Computed values

Q: What does DFT (r2SCAN) give for Hg2Tl7 in P-3m1?
A: The cell volume per atom is 29.3 Å^3/atom.

Task: estimate the r2SCAN, with independent particles result for NaYIrO4 in Amm2.
Answer: k_film(365 nm) 0.35 and real part of the film's complex refractive index at 365 nm 2.41

Task: estimate the DFT (r2SCAN) result for ordered CaSn0.5Ge0.5N2 in #121.
Answer: shear modulus G 22 GPa and elastic modulus (E) 62 GPa

Q: What does r2SCAN, of the electrons alone, at long wavelengths give for zinc blende ZnTe?
A: The birefringence magnitude is 0.000 and the index of refraction is 2.797.
Measurements on it find a refractive index of 2.8 (zincblende, at 1030 nm).